compound  symmetry  system  functional  remark  work function φ [eV]
Ta2MoSi2  P4/mbm  (100) surface, 9.8 Å film  HSE06 hybrid DFT  -  4.53
CaBe2Ge2-type CeNi$_2$As$_2$ (100)  -  4.2 Å slab  GGA-PBEsol  -  4.16
Mg2Cu  Fddd  (010) surface, 6.7 Å film  GGA-PBEsol  -  3.75
Mg$_3$Y$_3$IrZn$_2$ (10$\bar{1}$0)  P$\bar{6}$2m, No. 189  12.3 Å slab  r2SCAN+SOC  -  3.03
Sc$_2$ZnAl$_3$ (10$\bar{1}$0)  P6$_3$/mmc, No. 194  13.8 Å slab  HSE06 hybrid DFT  -  3.62
NbSiSe  P4/nmm, No. 129  nanosheet, N = 3 layers  DFT-LDA  -  4.81
HfNiP (11$\bar{2}$0)  P6$_3$/mmc, No. 194  7.4 Å slab  DFT-LDA  -  4.36
Y$_2$Sb (100)  I4/mmm, No. 139  6.6 Å slab  HSE06 hybrid DFT  -  3.01
BaSnBi2  -  (001) film, about 9 Å thick (on the ordered crystal's own axes), with Sb for the outermost Bi  r2SCAN meta-GGA  -  4.25
HfMo2N3  P6322  (10-10) surface, 8.7 Å film  HISS  doubtful: the differences between the cells may be largely numerical noise or rounding  3.15
HfTiTa$_2$Ge$_2$ (100)  I4mm, No. 107  5.7 Å slab  mBEEF  -  4.08
CeCoGe$_3$ (100)  I4mm, No. 107  6.4 Å slab  PBEsol+SOC  -  4.06
Sr$_2$Ag (001)  Pnma, No. 62  11.1 Å slab  HSE06 hybrid DFT  -  2.54
Y$_3$IrNi$_2$Al$_3$ (10$\bar{1}$0)  P$\bar{6}$2m, No. 189  12.1 Å slab  HSE06 hybrid DFT  -  3.10
Sc3CuAl2  P4/mmm  (101) surface, 6.1 Å film  vdW-DF3-opt2  -  3.99
FeAlGe (001)  P4/nmm, No. 129  10.9 Å slab  r2SCAN meta-GGA  -  4.03
TiRhCu (110)  I4mm, No. 107  4.4 Å slab  r2SCAN+SOC  -  4.45
BaPdSi$_3$ (100)  I4mm, No. 107  8.7 Å slab  r2SCAN+SOC  -  3.54
SrCu$_2$Sn (11$\bar{2}$0)  R$\bar{3}$m, No. 166  8.9 Å slab  WC  -  3.66
TiTaMo$_4$ (010)  Cmmm, No. 65  4.8 Å slab  EV93  -  3.17
Ga2TeS  -  neutral Ga vacancy (next to 1 Ga and 3 S) in a sheet, 48-atom cell  r2SCAN meta-GGA  doubtful  5.22
In$_2$Sb$_4$Se$_4$Te$_5$  -  substitutional Ge impurity at the Sb site ($\mathrm{Ge_{Sb}}$) (site 2 of 4) in a sheet, substitution level 1/8  GGA-PBEsol  -  5.16
CoPt$_2$ (110)  I4$_1$/amd, No. 141  8.0 Å slab  r2SCAN meta-GGA  -  4.82
CoNiAs (110)  F$\bar{4}$3m, No. 216  9.5 Å slab  HSE06 hybrid DFT  -  4.85
WCr (110)  Pm$\bar{3}$m, No. 221  10.6 Å slab  v2-sregTM  -  4.91
Mn$_2$FeCo (100)  I4/mmm, No. 139  3.4 Å slab  r2SCAN meta-GGA  -  4.03
Hf$_2$Co$_3$Al (10$\bar{1}$0)  P6$_3$/mmc, No. 194  13.0 Å slab  r2SCAN meta-GGA  doubtful: the cells may be in different spin or electronic states, so their differences needn't come from the stated change  3.89
Ag$_2$CrO$_2$ (10$\bar{1}$0)  P$\bar{3}$m1, No. 164  5.0 Å slab  MS-B86bl  -  4.49
MgAgAs-type ErAuSn (110)  -  4.7 Å slab  GGA-PBEsol  -  3.51
ThCr2Si2-type LaCo2P2  I4/mmm  (101) surface, 3.5 Å film  DFT-LDA  -  4.67
Y$_2$CuAl$_3$ (11$\bar{2}$0)  P3m1, No. 156  4.4 Å slab  r2SCAN+D3(BJ)-ATM  -  3.51
Mn$_3$Si (001)  Pmmn, No. 59  4.2 Å slab  HISS  doubtful: the cells may differ in a second way, such as a distortion that only some of them made, so their differences needn't come from the stated change  4.55